Simulation summary

- Nb₂PdS₆ (C2/m, No. 12), neutral H in an interstitial position (Hᵢ), 27-atom simulation cell: DFT-r2SCAN density of states within about 0.4 eV of the Fermi level 0.168 states/eV per atom